First-principles data

NdCsTe₂ [R3̄m], (0001) slab, outermost layer a half layer of Cs, subsurface Te, from the bulk band edges by HSE (remark: 4f levels left out) -> EA 0.19 eV
CaNb₂O₂₁P₆ [C2/m], (110) slab, outermost layer 2 O (out of 3 O), subsurface O (out of 3 O) and 2 P, from the bulk band edges by r²SCAN -> EA 6.77 eV
phase Egg (AlSiO₄H), (101̄) slab, outermost layer O, subsurface H, from the bulk band edges by r²SCAN -> EA 1.12 eV
Al₂Fe₃Si₃ [P1̄], (010) slab, outermost layer Si, subsurface Al, from the bulk band edges by r²SCAN -> EA 4.23 eV
LaInO3 [P63/mmc], (11-20) surface, ending in LaInO3 over LaInO3, from the bulk band edges by r²SCAN -> EA 2.89 eV
Na₂O₂ [P6̄2m], (101̄1) slab, outermost layer a half layer of Na, subsurface Na and O, from the bulk band edges by r²SCAN -> EA 0.41 eV
orthorhombic Ti₂La₂O₇ [Cmc2₁], (110) slab, outermost layer O, subsurface Ti and O, from the bulk band edges by r²SCAN -> EA 2.90 eV
HgCu₂SiTe₂Se₂ [Fmm2], (111) slab, outermost layer a half layer of Hg, subsurface Se, from the bulk band edges by HSE -> EA 4.58 eV
WMo3Se8 [P-6m2], (0001) surface, ending in Se over W, from the bulk band edges by HSE -> EA 3.91 eV
beta-GaN, (110) slab, outermost layer GaN, subsurface GaN, from the bulk band edges by HSE -> EA 3.52 eV; vs lab value: GaN (P63mc): electron affinity 4.1 eV (n-type)
CHKN₂ [P2₁2₁2₁], (010) slab, outermost layer H, subsurface H and CN₂, from the bulk band edges by HSE -> EA 0.14 eV
InSb₂S₄F [C2/m], (201̄) slab, outermost layer S, subsurface Sb, from the bulk band edges by HSE -> EA 3.76 eV
Ba(OH)₂·H₂O [Pmc2₁], (010) slab, outermost layer OH, subsurface 2 H, from the bulk band edges by r2SCAN+rVV10 -> EA 0.90 eV
SnRh₂MgO₆ [R3], (0001) slab, outermost layer Rh, subsurface 3 O and Mg, from the bulk band edges by r²SCAN -> EA 4.42 eV
Sb₂Se₃ [R3̄c], (0001) slab, outermost layer Sb, subsurface 3 Se, from the bulk band edges by HSE -> EA 3.64 eV; vs lab value: Sb2Se3 (Pnma): electron affinity 4.15 eV
RuBa₂O₂Se₂ [C2/m], (201̄) slab, outermost layer Ba, subsurface O, from the bulk band edges by HSE -> EA 1.83 eV